compound & system & functional & remark & result \\
\hline
electron-impact cracking of MoO2Cl2(OH2) gas to MoO2Cl(OH2)⁺ + Cl + 2e⁻ & - & r2SCAN-D4//ωB97X-D3(BJ) & not checked against measurements & thermodynamic threshold energy at 0 K 11.35 eV \\
gas-phase reaction HfCp2Cl2 + cyclo[NHSiH2NHSiH2] → Hf(NHSiH2NHSiH2Cl)Cp2Cl & second reactant: a molecular model of a silazane ring of two Si; surface modeled: silicon nitride & r2SCAN-D4//ωB97X-D3(BJ) & not checked against measurements; a structure keeps a stray imaginary mode & ΔH_r(T = 298 K) -62.2 kJ mol⁻¹ \\
bond cleavage in CH3CHCH2* yielding CH2CHCH2* and H* on the Co/Si-terminated (100) facet of CoSi decorated with Si adatoms at 15.4 nm⁻² & 1.17 nm² cell & rev-vdW-DF2 & this method missed its lab check on clean surfaces' barriers; the surface itself rearranges; the layer rearranges into a higher form than its reference, and a lower one may exist; the barrier may be too high, as the path starts above the reactants' lowest state & E_a of the reverse step, with the products adsorbed apart as the reference 1.82 eV \\
Mo(NH)Cl2* decomposition to MoNCl2* + H* over Mo/N-terminated β-Mo2N(001) & - & optB88-vdW//rev-vdW-DF2 & this method puts whole depositions too far uphill & reaction energy with each species adsorbed separately -0.09 eV \\
amorphous In-Zn oxide (In:Zn = 2:1) & Zn atom (neighbours O at 1.94, 1.95, 2.02 and 2.05 Å; H at 1.85 Å; nearest metal Zn at 2.75 Å; 1.85 Å from the defect) at interstitial H (charge 0; as H on metal; nearest metals Zn at 1.8 Å, Zn at 1.9 Å, Zn at 2.4 Å, In at 2.6 Å and In at 2.9 Å) & HSE06 on r2SCAN geometries & a learned potential made the glass; the structure isn't a minimum in HSE06; this form is never the stable one in HSE06 & integrated s spin density within the atom's PAW sphere -0.012 electrons; p-projected spin density integrated over the atomic PAW sphere -0.003 electrons; d-projected spin population within the atomic PAW sphere 0.046 electrons \\
aqueous cleavage of the Si-O bond of SiH3-OSiH3 (a cluster model of hydrogen silsesquioxane) by acid hydrolysis with H3O⁺ & 3 further explicit waters, etchant at 1 mol/L, associative path & ωB97M-V/SMD//B3LYP-D4 & this method missed its lab check; probably too high, as the hydronium must stay beside the bond & Gibbs free energy barrier at 25 °C (largest rise from the reactants or any preceding minimum) 72.2 kJ mol⁻¹; log10 of the Eyring rate constant per bond (s⁻¹) at 25 °C and 1 M etchant 0.1; log_10 of the second-order transition-state theory rate constant per bond in M⁻¹ s⁻¹ (25 °C, dilute limit) 0.1 \\
gaseous GeCl2I2 & name: dichlorodiiodogermane & r2SCAN-D4//ωB97X-D3(BJ) & this method's mean absolute error is over its lab check's limit & IE_v 9.44 eV \\
aqueous reaction CH3C(O)OOH + H10OSi5 (SMILES O[SiH]1[SiH2][SiH2][SiH2][SiH2]1) → CH3COOH + H10O2Si5 (SMILES O[SiH]1O[SiH2][SiH2][SiH2][SiH2]1) & undissociated molecules at 1 mol/L in pure water, no explicit solvent & ωB97M-V/C-PCM//B3LYP-D4 & checked against only a few measurements & Gibbs free energy of reaction at 25 °C -528.2 kJ mol⁻¹ \\
methyl-terminated amorphous SiO2 (model SiOCH, 2.8 Si-CH3 nm⁻² and 1.4 OH nm⁻²) with WF6 chemisorbed via O-H* + WF6 → O-WF5* + HF & H2 adsorbed, 1.45 nm² cell & r2SCAN+rVV10 & one patch of a glass that a learned potential made; the slab may have a lower form & change in surface dipole moment per simulation cell upon adsorption (positive when its positive end faces outward) 0.00 e Å; zero-point energy correction to the adsorption energy 0.04 eV; harmonic adsorption entropy at 250 °C and 1 bar -65 J/(mol K) \\
a-In–Ga–Zn–O with cation ratio In:Ga:Zn = 1:3:6 & O vacancy (charge +1; the missing O was bonded to 1 Ga and 3 Zn; nearest metals Ga at 1.7 Å, Zn at 2.1 Å, Zn at 2.4 Å, Zn at 2.7 Å and Zn at 3.3 Å) & HSE06 & not checked against measurements; a learned potential made the glass & energy above the average of the two neighbouring charge states (positive values indicate a form that is never stable) 0.53 eV \\
gaseous RuHCl3⁺ & doublet, rearranged, cation of: trichlorohydridoruthenium & ωB97M-V//ωB97X-D3(BJ) & a ground state's spin is unsure & change in electronic energy from doublet to quartet 0.48 eV \\
pristine Cu(111) & C atom (in C2H6ClSi; bonded to 3 H and Si; one of 2 alike) of reacted SiMe2Cl2 (split into C2H6ClSi (on Cu) and Cl (on Cu)), coverage 1.14 per nm² & RPBE ΔSCF on r2SCAN+rVV10 geometries & its lab check passed, but had no case like this; other products may be lower & C 1s binding energy (referenced to the Fermi level, calibrated to one measured line) 283.73 eV \\